Simulation summary

amorphous Ga-Zn-O with Ga:Zn = 1:5, Zn atom (bonded to 4 O; 3.60 Å from the defect) at an O vacancy holding one H (charge +1; as H on metal; the missing O was bonded to 1 Ga and 2 Zn; nearest metals Ga at 1.8 Å, Zn at 1.9 Å, Zn at 2.4 Å, Zn at 3.3 Å and Zn at 3.6 Å); r2SCAN (remark: such values missed their lab check; a learned potential made the glass); ⁶⁷Zn NMR quadrupolar coupling parameter C_Q: 16.7 MHz; EFG asymmetry parameter η: 0.19
amorphous In-Zn-O with In:Zn = 1:5, Zn atom (bonded to 5 O; 3.97 Å from the defect) at an O vacancy holding two H (charge +2; as one H on metal and a hydroxyl; the missing O was bonded to 2 In and 2 Zn; nearest metals Zn at 1.8 Å, In at 2.4 Å, In at 2.4 Å, Zn at 2.8 Å and Zn at 3.6 Å); LAK on r2SCAN geometries (remark: such values missed their lab check; a learned potential made the glass); ⁶⁷Zn NMR quadrupolar coupling parameter C_Q: 6.3 MHz
amorphous In-Zn-O with In:Zn = 1:2, Zn atom (neighbours O at 1.95, 1.97 and 1.98 Å; H at 1.65 Å; nearest metal In at 2.87 Å; 1.64 Å from the defect) at interstitial H (charge -1; as H on metal; nearest metals Zn at 1.6 Å, In at 2.2 Å, Zn at 2.4 Å, Zn at 3.1 Å and In at 3.3 Å); HSE06 on r2SCAN geometries (remark: such values missed their lab check; a learned potential made the glass; usually not the lowest form at this charge); ⁶⁷Zn NMR quadrupolar coupling parameter C_Q: -13.0 MHz; EFG asymmetry parameter η: 0.64